crystal & space group & case & functional & remark & result \\
\hline
Bi2SeTe2 & - & freestanding sheet & PBEsol & - & average in-plane Young's modulus Y2D 53.73 N/m \\
SbFeO3 & #161 & AFM, alternating (0001) planes & PBE+U & - & maximum local spin moment 4.039 μ_B \\
YVSe2Te2 & #187 & - & PBE+D3(BJ) & not the ground state & mean atomic volume 25 Å³ per atom \\
ordered AlP0.5Sb0.5 & #156 & - & PBE & - & ρ 3.409 g/cm^3; nearest-neighbor distance averaged over all atoms 2.469 Å; unit cell dimension a 4.128 Å; lattice parameter c 6.822 Å; mean bond length between the P site and its 4 nearest neighbours 2.459 Å \\
TiWGe & #189 & - & LDA & doubtful: it includes the strain energy of another functional's geometry & enthalpy of formation -0.3 eV per atom \\
GaAl2SbAs2 & #119 & - & SevenNet-l3i5 (machine-learned potential) & - & mean atomic volume 26 Å³ per atom \\
ordered CdSe0.625Te0.375 & #156 & (0001) plane strained biaxially by -3% & PBEsol & doubtful & strain energy per atom 14.13 meV/atom \\
Zr2Mo5CrN8 & #10 & - & r2SCAN & - & minimum first-shell distance around N 2.071 Å; first-shell N bond distance (max.) 2.274 Å \\